Formula & Space group & Functional & Result \\
\hline
Hf4Nb2C3S3 & C2/c & r²SCAN & 5d-projected local density of states at the Fermi level per eV per hafnium atom 0.51; 4d-projected local density of states at the Fermi level per eV per niobium atom 0.77; 2p-projected local density of states at the Fermi level per eV per carbon atom 0.069; 3p-projected local density of states at the Fermi level per eV per sulfur atom 0.078 \\
La2Ru4IrB4 & Fmmm & r²SCAN & 5d-projected local density of states at the Fermi level per eV per lanthanum atom 0.47; 4f-projected local density of states at the Fermi level per eV per lanthanum atom 0.094; 4d-projected local density of states at the Fermi level per eV per ruthenium atom 0.82; 5d-projected local density of states at the Fermi level per eV per iridium atom 0.39; 2p-projected local density of states at the Fermi level per eV per boron atom 0.29 \\
Ba2AgIn3Ge4 & P-4m2 & r²SCAN & 5d-projected local density of states at the Fermi level per eV per barium atom 0.22; 4d-projected local density of states at the Fermi level per eV per silver atom 0.050; 5s-projected local density of states at the Fermi level per eV per indium atom 0.11; 5p-projected local density of states at the Fermi level per eV per indium atom 0.19; 4s-projected local density of states at the Fermi level per eV per germanium atom 0.066; 4p-projected local density of states at the Fermi level per eV per germanium atom 0.37 \\
DyPtSi & Pnma & r²SCAN & 5d-projected local density of states at the Fermi level per eV per dysprosium atom 0.48; 5d-projected local density of states at the Fermi level per eV per platinum atom 0.24; 3p-projected local density of states at the Fermi level per eV per silicon atom 0.37 \\
TaW8 & I4/mmm & r²SCAN & 5d-projected local density of states at the Fermi level per eV per tantalum atom 0.30; 5d-projected local density of states at the Fermi level per eV per tungsten atom 0.29 \\
FeNiAs6 & C2/m & r²SCAN & 3d-projected local density of states at the Fermi level per eV per iron atom 0.018; 3d-projected local density of states at the Fermi level per eV per nickel atom 0.026; 4s-projected local density of states at the Fermi level per eV per arsenic atom 0.002; 4p-projected local density of states at the Fermi level per eV per arsenic atom 0.006 \\
Mg4Pt2Au3 & C2/m & r²SCAN & 5d-projected local density of states at the Fermi level per eV per platinum atom 0.16; 5d-projected local density of states at the Fermi level per eV per gold atom 0.048 \\
Sr3Pd4Sb4 & Pmmm & r2SCAN+rVV10 & 4d-projected local density of states at the Fermi level per eV per strontium atom 0.22; 4d-projected local density of states at the Fermi level per eV per palladium atom 0.17; 5s-projected local density of states at the Fermi level per eV per antimony atom 0.022; 5p-projected local density of states at the Fermi level per eV per antimony atom 0.37 \\
Ti6CTe & R-3m & r²SCAN & 3d-projected local density of states at the Fermi level per eV per titanium atom 0.80; 2p-projected local density of states at the Fermi level per eV per carbon atom 0.033; 5s-projected local density of states at the Fermi level per eV per tellurium atom 0.019; 5p-projected local density of states at the Fermi level per eV per tellurium atom 0.049 \\
NbMn2B4 & Immm & r²SCAN & 4d-projected local density of states at the Fermi level per eV per niobium atom 0.40; 3d-projected local density of states at the Fermi level per eV per manganese atom 0.53; 2p-projected local density of states at the Fermi level per eV per boron atom 0.066 \\
Ti2MnCu & P4/mmm & r²SCAN & 3d-projected local density of states at the Fermi level per eV per titanium atom 1.13; 3d-projected local density of states at the Fermi level per eV per manganese atom 1.28; 3d-projected local density of states at the Fermi level per eV per copper atom 0.21 \\
Ti2ZnAl & P4/mmm & r²SCAN & 3d-projected local density of states at the Fermi level per eV per titanium atom 0.71; 3d-projected local density of states at the Fermi level per eV per zinc atom 0.014; 3p-projected local density of states at the Fermi level per eV per aluminum atom 0.13 \\
HfMnRh4Zn2 & P4/mmm & r²SCAN & 5d-projected local density of states at the Fermi level per eV per hafnium atom 0.23; 3d-projected local density of states at the Fermi level per eV per manganese atom 0.36; 4d-projected local density of states at the Fermi level per eV per rhodium atom 0.61; 3d-projected local density of states at the Fermi level per eV per zinc atom 0.008 \\
Zr2Ir6B & Fm-3m & r²SCAN & 4d-projected local density of states at the Fermi level per eV per zirconium atom 0.088; 5d-projected local density of states at the Fermi level per eV per iridium atom 0.46; 2p-projected local density of states at the Fermi level per eV per boron atom 0.066 \\
Co2AgZn3 & Cmmm & r²SCAN & 3d-projected local density of states at the Fermi level per eV per cobalt atom 0.28; 4d-projected local density of states at the Fermi level per eV per silver atom 0.034; 3d-projected local density of states at the Fermi level per eV per zinc atom 0.006 \\
D023-vanadium trialuminide & - & r²SCAN & 3d-projected local density of states at the Fermi level per eV per vanadium atom 1.33; 3p-projected local density of states at the Fermi level per eV per aluminum atom 0.13 \\
Y2PtAg3 & Pmm2 & r²SCAN & 4d-projected local density of states at the Fermi level per eV per yttrium atom 1.04; 5d-projected local density of states at the Fermi level per eV per platinum atom 0.17; 4d-projected local density of states at the Fermi level per eV per silver atom 0.044 \\
Ba2Ag3P4 & Ibam & r²SCAN & 5d-projected local density of states at the Fermi level per eV per barium atom 0.11; 4d-projected local density of states at the Fermi level per eV per silver atom 0.083; 3p-projected local density of states at the Fermi level per eV per phosphorus atom 0.39 \\
Bi2AsSe & R-3m & r2SCAN+rVV10 & 6s-projected local density of states at the Fermi level per eV per bismuth atom 0.010; 6p-projected local density of states at the Fermi level per eV per bismuth atom 0.72; 4s-projected local density of states at the Fermi level per eV per arsenic atom 0.078; 4p-projected local density of states at the Fermi level per eV per arsenic atom 0.12; 4p-projected local density of states at the Fermi level per eV per selenium atom 0.15 \\
Ba2Pt4GeAs3 & P-4m2 & r²SCAN & 5d-projected local density of states at the Fermi level per eV per barium atom 0.48; 5d-projected local density of states at the Fermi level per eV per platinum atom 0.45; 4s-projected local density of states at the Fermi level per eV per germanium atom 0.11; 4p-projected local density of states at the Fermi level per eV per germanium atom 0.36; 4s-projected local density of states at the Fermi level per eV per arsenic atom 0.060; 4p-projected local density of states at the Fermi level per eV per arsenic atom 0.54 \\
Pd8Al2Se & C2/m & r²SCAN & 4d-projected local density of states at the Fermi level per eV per palladium atom 0.29; 3p-projected local density of states at the Fermi level per eV per aluminum atom 0.35; 4p-projected local density of states at the Fermi level per eV per selenium atom 0.48 \\
hexagonal diiron phosphide & - & r²SCAN & 3d-projected local density of states at the Fermi level per eV per iron atom 0.61; 3p-projected local density of states at the Fermi level per eV per phosphorus atom 0.059 \\
Ti2PdC & P63/mmc & r²SCAN & 3d-projected local density of states at the Fermi level per eV per titanium atom 1.16; 4d-projected local density of states at the Fermi level per eV per palladium atom 0.27; 2p-projected local density of states at the Fermi level per eV per carbon atom 0.11 \\
CaYPd4Sn2 & P-6m2 & r²SCAN & 3d-projected local density of states at the Fermi level per eV per calcium atom 0.30; 4d-projected local density of states at the Fermi level per eV per yttrium atom 0.58; 4d-projected local density of states at the Fermi level per eV per palladium atom 0.21; 5s-projected local density of states at the Fermi level per eV per tin atom 0.035; 5p-projected local density of states at the Fermi level per eV per tin atom 0.72 \\
Ce3AlC & Pm-3m & r²SCAN & 5d-projected local density of states at the Fermi level per eV per cerium atom 0.49; 4f-projected local density of states at the Fermi level per eV per cerium atom 0.73; 3p-projected local density of states at the Fermi level per eV per aluminum atom 0.27; 2p-projected local density of states at the Fermi level per eV per carbon atom 0.025 \\
BaMg13 & Fm-3c & r²SCAN & 5d-projected local density of states at the Fermi level per eV per barium atom 1.01 \\
SrLa5Sb6 & C2/m & r2SCAN+rVV10 & 4d-projected local density of states at the Fermi level per eV per strontium atom 0.19; 5d-projected local density of states at the Fermi level per eV per lanthanum atom 0.16; 4f-projected local density of states at the Fermi level per eV per lanthanum atom 0.088; 5s-projected local density of states at the Fermi level per eV per antimony atom 0.002; 5p-projected local density of states at the Fermi level per eV per antimony atom 0.60 \\
SrMg3Au & P21/m & r²SCAN & 4d-projected local density of states at the Fermi level per eV per strontium atom 0.81; 5d-projected local density of states at the Fermi level per eV per gold atom 0.040 \\
Rb3Be2F8 & R-3m & r²SCAN & 2p-projected local density of states at the Fermi level per eV per fluorine atom 1.62 \\
TiMn4Pt15 & P4/mmm & r²SCAN & 3d-projected local density of states at the Fermi level per eV per titanium atom 0.46; 3d-projected local density of states at the Fermi level per eV per manganese atom 0.18; 5d-projected local density of states at the Fermi level per eV per platinum atom 0.76 \\
Sr2PtGa3 & Pmm2 & r²SCAN & 4d-projected local density of states at the Fermi level per eV per strontium atom 0.38; 5d-projected local density of states at the Fermi level per eV per platinum atom 0.27; 4s-projected local density of states at the Fermi level per eV per gallium atom 0.040; 4p-projected local density of states at the Fermi level per eV per gallium atom 0.62 \\
TiNb2Pd & F-43m & r²SCAN & 3d-projected local density of states at the Fermi level per eV per titanium atom 0.52; 4d-projected local density of states at the Fermi level per eV per niobium atom 0.48; 4d-projected local density of states at the Fermi level per eV per palladium atom 0.31 \\